Computed values

GeSiN2O (P21) | HSE06@PBE | computed smallest direct gap: 5.285 eV
SnGe2O6 (C222), at 2.5 GPa | LDA | computed smallest direct gap: 2.702 eV
GeSi2 (I-4m2) | WC | computed smallest direct gap: 0.512 eV
Ge5Se4Te (C2/m), at 0.5 GPa | HSE06 | computed smallest direct gap: 0.305 eV
YSc4N5 (C2/m) | PBE (remark: doubtful: the gap is so narrow that the bands may be crossed or inverted) | computed smallest direct gap: 0.797 eV
WMoS4 (P-6m2), under uniaxial strain of +0.5% in the [0001] direction | HSE06@PBE | computed smallest direct gap: 2.040 eV [expt.: unstrained Mo0.5W0.5S2 (alloy, P63/mmc): smallest direct gap = 1.86 eV (300 K, A exciton transition energy, exciton binding not added)]
cubic GeTe (Fm-3m) | GW (G₀W₀@PBEsol) | computed smallest direct gap: 0.381 eV
AgGaSeTe (I212121) | HSE06 | computed smallest direct gap: 1.258 eV